{"formula": "ordered Sr0.2Ca0.8S(100) surface", "sg": "C2/m, #12", "case": "d_slab = 17.5 Å", "xc": "PBEsol+D3(BJ)", "ionization potential [eV]": 4.47}
{"formula": "D022 NbAl3", "sg": "I4/mmm", "case": "Cd substituting for Al (site 2 of 2), 1 in 27", "xc": "r2SCAN", "density of states within about 0.4 eV of the Fermi energy [states/eV per atom]": 0.208}
{"formula": "Ta6WMo5", "sg": "Immm", "case": "(001) surface, 6.8 Å film", "xc": "HSE06", "calculated electronic band gap [eV]": 0.00}
{"formula": "AuPd2InSn2(10-10) surface", "sg": "P-3m1, #164", "case": "d_slab = 7.9 Å", "xc": "r²SCAN+SOC", "work function Φ [eV]": 4.44}